First-principles data

Rb2InBr5 [P4/mmm]; r²SCAN; volume: 39.3 Å³ per atom